Calculated properties

When ScRu3Sn2 (space group P-3m1) is calculated with DFT (PBEsol), the stiffness matrix element C33 is 334.9 GPa, the stiffness matrix element C44 is 98.62 GPa, the ν_H is 0.278, the polycrystalline longitudinal elastic wave velocity v_l is 5.691 km/s, the polycrystalline shear wave velocity is 3.157 km/s and the θ_D from elastic constants is 415.5 K.

When LaYMg2Cd4 (space group P4/mmm, no. 123) is calculated with DFT (r2SCAN), the stiffness matrix element C33 is 77.26 GPa, the stiffness matrix element C44 is 37.61 GPa, the E_mix (ref. LaYCd6 and LaYMg6, both P4/mmm) is -99.64 meV per atom, the ν_H is 0.291, the polycrystalline longitudinal elastic wave velocity v_l is 3.843 km/s and the polycrystalline shear wave velocity is 2.087 km/s.

We ran DFT (r2SCAN) on Pt2NiAl3 (space group P4/mmm, no. 123) and found that its stiffness matrix element C33 is 216.3 GPa, its stiffness matrix element C44 is 101.8 GPa and its ν_H is 0.394.

When Ba2SrGaO (space group P4/mmm, no. 123) is calculated with DFT (PBEsol), the stiffness matrix element C33 is 71.99 GPa, the stiffness matrix element C44 is 23.37 GPa, the ν_H is 0.260, the polycrystalline longitudinal elastic wave velocity v_l is 3.644 km/s, the polycrystalline shear wave velocity is 2.076 km/s and the θ_D from elastic constants is 223.3 K.

We ran DFT (r2SCAN) on Zr2Au2In (space group P42/mnm, no. 136) and found that its stiffness matrix element C33 is 221.5 GPa, its stiffness matrix element C44 is 67.58 GPa, its ν_H is 0.308, its polycrystalline longitudinal elastic wave velocity v_l is 4.375 km/s, its polycrystalline shear wave velocity is 2.305 km/s and its θ_D from elastic constants is 281.1 K.

We ran DFT (PBEsol) on Ir2AuZn3 (space group P4/mmm, no. 123) and found that its stiffness matrix element C33 is 277.7 GPa, its stiffness matrix element C44 is 92.66 GPa, its ν_H is 0.347, its polycrystalline longitudinal elastic wave velocity v_l is 4.319 km/s, its polycrystalline shear wave velocity is 2.093 km/s and its θ_D from elastic constants is 290.8 K.

We ran DFT (PBEsol) on Ti8C3P2N3 (space group P-3m1) and found that its stiffness matrix element C33 is 439.7 GPa, its stiffness matrix element C44 is 201.9 GPa and its ν_H is 0.226.

We ran hybrid DFT (HSE06) on Sc2CuAl (space group P4/mmm) and found that its stiffness matrix element C33 is 123.2 GPa, its stiffness matrix element C44 is 75.86 GPa and its ν_H is 0.241.

When CaNiSiGe2 (space group I4mm, no. 107) is calculated with DFT (PBEsol), the stiffness matrix element C33 is 149.7 GPa, the stiffness matrix element C44 is 50.59 GPa, the ν_H is 0.303, the polycrystalline longitudinal elastic wave velocity v_l is 5.348 km/s, the polycrystalline shear wave velocity is 2.841 km/s and the θ_D from elastic constants is 366.8 K.

We ran hybrid DFT (HSE06) on TiNi12Sb3 (space group P4/mmm) and found that its stiffness matrix element C33 is 257.9 GPa, its stiffness matrix element C44 is 80.23 GPa and its ν_H is 0.340.

We ran DFT (PBEsol) on Sc3AgAl3Ge2 (space group P-62m, no. 189) and found that its stiffness matrix element C33 is 169.8 GPa, its stiffness matrix element C44 is 73.18 GPa, its ν_H is 0.263, its polycrystalline longitudinal elastic wave velocity v_l is 5.900 km/s, its polycrystalline shear wave velocity is 3.345 km/s and its θ_D from elastic constants is 425.4 K.

When YPt2Pd3 (space group R-3m, no. 166) is calculated with DFT (PBEsol), the stiffness matrix element C33 is 286.1 GPa, the stiffness matrix element C44 is 47.84 GPa, the ν_H is 0.347, the polycrystalline longitudinal elastic wave velocity v_l is 4.422 km/s, the polycrystalline shear wave velocity is 2.138 km/s and the θ_D from elastic constants is 283.6 K.